First-principles data

formula & symmetry & theory & mean density of states in a window of roughly ±0.2 eV centred on E$_{F}$ [states/eV per atom] \\
\hline
MoTa$_{2}$Nb$_{4}$ & #12 & EV93 & 1.154 \\